Calculated properties

| Formula | Symmetry | Method | Density of electronic states at εF [per eV per atom] |
|---|---|---|---|
| Ru2TiSi | P4/mmm | DFT-r2SCAN | 0.041 |
| trigonal MnSr₃Sb₂O₉ | P-3m1 | r2SCAN+U | 0.016 |
| tetragonal AlAgZr₂ | I4/mmm | DFT-r2SCAN | 0.78 |
| triclinic Ir₂Ni₅V₂ | P-1 | DFT-r2SCAN | 1.00 |
| tetragonal Pt₃RhCa₂Ge₄ | P-4m2 | DFT-r2SCAN | 0.34 |
| monoclinic Sn₄Pd₃Ir | Pm | DFT-r2SCAN | 0.26 |
| cubic WTeS | F-43m | DFT-r2SCAN | 0.68 |
| cubic Zn₂PtPd | Fm-3m | DFT-r2SCAN | 0.35 |
| monoclinic Cr₅Te₆Se₂ | C2/m | DFT-r2SCAN | 0.30 |
| orthorhombic Al₁₀Cu₂La | Fmmm | DFT-r2SCAN | 0.40 |
| BaPd3Ge2 | P6/mmm | DFT-r2SCAN | 0.67 |
| orthorhombic Sn₆Ag₆La | Immm | DFT-r2SCAN | 0.33 |
| monoclinic SnIr₂P | P2₁/c | DFT-r2SCAN | 0.027 |
| monoclinic In₂Pt₂Ba | C2/c | DFT-r2SCAN | 0.49 |
| tetragonal Ga₇ZnCa₂ | P-4m2 | DFT-r2SCAN | 0.21 |
| monoclinic InAuPd₆ | C2/m | DFT-r2SCAN | 0.63 |
| orthorhombic GaSr₂Si₃ | Fmmm | DFT-r2SCAN | 0.44 |
| triclinic UNi₂Na₂Se₄ | P-1 | DFT-r2SCAN | 0.27 |
| trigonal Nb₆Cr₃O₁₁ | P-3m1 | r2SCAN+U | 0.22 |
| GdFeSi | P4/nmm | DFT-r2SCAN | 0.49 |
| tetragonal AgCrY₂C | P4/mmm | DFT-r2SCAN | 0.36 |
| Rh5Zn6Ga | Immm | DFT-r2SCAN | 0.23 |
| HfZrP2 | P63mc | DFT-r2SCAN | 0.29 |
| trigonal Pa₂AsON | P3m1 | DFT-r2SCAN | 0.23 |
| GaCrRhO6 | P42nm | DFT-r2SCAN | 0.28 |
| monoclinic Sn₂Pt₃Ge₂ | C2/m | DFT-r2SCAN | 0.32 |
| tetragonal IrCo₃La₂P₄ | P-4m2 | DFT-r2SCAN | 0.47 |
| orthorhombic SnLa₂N | Cccm | r2SCAN+rVV10 | 0.38 |
| monoclinic PdNi₃TiHf₂As₄ | Pm | DFT-r2SCAN | 0.17 |
| orthorhombic ZnMg₆Sb | Amm2 | DFT-r2SCAN | 0.31 |
| rhombohedral PtSrBaGe | R3m | r2SCAN+rVV10 | 0.46 |
| monoclinic Cu₂SbF₈ | C2/m | r2SCAN+U | 0.16 |